DFT results

1. 3R beta-CuCNS in R3m, Sn substituting for S, 1 in 8: DFT (LDA) calculated widest gap near the Fermi level 0.890 eV, calculated gap between filled and empty levels 0.000 eV; vs experiment: CuCNS (β, R3m): optical gap = 3.6 eV (p-type, absorption edge at 345 nm, diffuse reflectance)
2. YFBr2 in #194, isolated sheet, thickness of 3 layers: HSE12s calculated smallest direct gap 5.284 eV
3. AuAgBiSe3 in #11: BEEF-vdW density of states within about 0.4 eV of the Fermi level 0.421 states/eV per atom
4. PdAuAgIn in I-4m2: SevenNet-l3i5 (machine-learned potential) formation energy -0.29 eV per atom
5. Ag2In, thin film exposing the (101) face, around 8 Å thick, {610} surface in the parent cubic setting: BEEF-vdW density of states within about 0.2 eV of the Fermi level 0.384 states/eV per atom
6. Sr2SnS3 in C2/c, (001) surface, 11.9 Å film: DFT-HSE06 calculated band gap 2.64 eV
7. Ti5Fe4Ga in #123: r2SCAN-L density of states within about 0.2 eV of the Fermi level 0.575 states/eV per atom
8. TaWMoSi6 in I4mm: DFT-HSE06 density of states within about 0.4 eV of the Fermi level 0.162 states/eV per atom
9. WPd5Cu4 in P4/mmm, neutral W-on-Cu antisite (site 1 of 2), 40-atom cell: DFT-r2SCAN density of states within about 0.4 eV of the Fermi level 0.591 states/eV per atom
10. HfPt2Si2 in #139, neutral vacancy on the Si sublattice, 25-atom supercell, referenced to the pure elements: MS1 (remark: doubtful: it includes the strain energy of another functional's geometry) formation energy 1.12 eV
11. Ta5Cu in C2/m, (110) surface, 12.8 Å film: r2SCAN+SOC density of states within about 0.2 eV of the Fermi level 0.907 states/eV per atom
12. ZrP2S6 in #84, Sn substitutional on P, 1/8 substitution: DFT-r2SCAN substitution energy 1.83 eV